Computed values

1. Co₄IrNi (C2): r²SCAN electronic density of states near the Fermi level (within about 0.4 eV) 0.908 states/eV per atom, DOS spin polarization near EF -60.66 %, maximum spin magnetic moment on a single atom 1.938 Bohr magnetons
2. Al₂BCZr₆ (Fm-3m), superlattice period 1 + 1: GGA-PBEsol ΔEf -0.48 eV per atom
3. CaMg2Sb2 (I4/mmm): SG4 ΔEf -0.53 eV per atom
4. Hg2ZnCdS4 (Pm), 2 + 2 superlattice: HSE ΔEf -0.51 eV per atom
5. Cu₂GeS₃ (Imm2): GGA-PBEsol volume 18.0 Å^3/atom
6. MgHgS2 (I-42d): PET-OMat-S (machine-learned potential) ΔEf -0.77 eV per atom
7. Ni2Zn2Ge (P-3m1): optB88-vdW computed band-gap energy 0.00 eV
8. AlGaN₂ (R3m), superlattice period 2 + 2: GGA-PBEsol compression modulus 195 GPa